DFT results

intermetallic TiCu4Al3 (P4/mmm) was studied in HSE06, where its volume equals 13.5 Å³/atom.